{"compound": "InGaZnO4 quenched into the amorphous state at 3 K ps⁻¹", "system": "Ga atom (with a share of the trapped electrons; neighbours O at 1.85, 1.88 and 1.96 Å; nearest metal In at 2.64 Å; 2.63 Å from the defect) at interstitial H (charge -1; as a hydroxyl; nearest metals Ga at 2.4 Å, Zn at 2.6 Å, Ga at 2.6 Å, In at 2.7 Å and In at 2.9 Å)", "method": "DFT (r2SCAN)", "remark": "such values missed their lab check; a learned potential made the glass; metals trap two of the electrons, and in HSE06 such forms are almost never as stable as charge +1; includes a lasting rearrangement of the glass", "quadrupole coupling C_Q of ⁷¹Ga [MHz]": 23.0, "field-gradient asymmetry η": 0.68}
{"compound": "amorphous Ga2O3", "system": "Ga atom (bonded to 5 O; 3.06 Å from the defect) at interstitial H (charge -1; as a hydroxyl; nearest metals Ga at 2.4 Å, Ga at 2.7 Å, Ga at 2.8 Å, Ga at 2.9 Å and Ga at 3.1 Å)", "method": "DFT (r2SCAN)", "remark": "such values missed their lab check; a learned potential made the glass; metals trap two of the electrons, and in HSE06 such forms are almost never as stable as charge +1", "quadrupole coupling C_Q of ⁷¹Ga [MHz]": 11.2, "field-gradient asymmetry η": 0.86}